Simulation summary

SrLiAuGeS$_2$Se$_2$ in P1 | DFT-HSE06 (remark: doubtful: the cell and its end members may not have kept one structure) | enthalpy of mixing ΔH$_{mix}$ from the C2 end members SrLi$_2$GeS$_2$Se$_2$ and SrAu$_2$GeS$_2$Se$_2$ 27.38 meV per atom